dissociation of adsorbed Rh(CH₂CHCHCH) into Rh* and CH₂CHCHCH* on Rh(100) was studied in harmonic transition-state theory on r2SCAN+rVV10//rev-vdW-DF2 (remark: the same calculation in rev-vdW-DF2 missed its lab check on barriers), where its log10 of the forward rate constant in s⁻¹ (200 °C) equals 9.3, its log10 of the forward rate constant in s⁻¹ (300 °C) equals 9.9, its log10 of the forward rate constant in s⁻¹ (400 °C) equals 10.2 and its log10 of the backward rate constant in s⁻¹ (300 °C, per site at unit coverages) equals 9.8.
the reaction Ir(hfac)(CO)2* → Ir(CF3C(O)CC(CF3)O)(CO)2* + H* on Ir(211) precovered with 1.1 hfac per nm² (1.82 nm² cell, hfac: hexafluoroacetylacetonate) was studied in harmonic transition-state theory on r2SCAN+rVV10//rev-vdW-DF2 (remark: the same calculation in rev-vdW-DF2 missed its lab check on clean surfaces' barriers; may be too fast, as any rise to the separated fragments isn't counted), where its log10 of the forward rate constant in s⁻¹ (200 °C) equals -2.1, its log10 of the forward rate constant in s⁻¹ (300 °C) equals 0.5, its log10 of the forward rate constant in s⁻¹ (400 °C) equals 2.3 and its log10 of the reaction probability per collision from the gas (300 °C, if the layer doesn't block it) equals 0.0.